Formula	Space group	Case	Method	Remark	Net spin moment of the cell [μB]	Largest spin moment on one atom [μB]
ScRh3C	Pm-3m	Mg substituting for Sc, 1 in 8	r²SCAN	doubtful: the moment doesn't fit the electron count, so bands are partly filled on this k-mesh	0.850	0.042